{"formula": "hafnium interfacial diffusion at the coincidence-lattice interface of Ru(0001) against Ti-terminated TiN(111)", "case": "16:13 heterointerface supercell, azimuthal angle 13.9°, misfit strain of 0.3% and 0.3% accommodated in TiN", "xc": "r2SCAN", "remark": "this method missed its lab check; an idealized interface", "relative energy of substitutional Hf, referenced to the most stable Hf state there [eV]": 0.00, "relative energy of the substitutional Hf–vacancy pair on Ru sites, referenced to the most stable Hf state there [eV]": 1.40}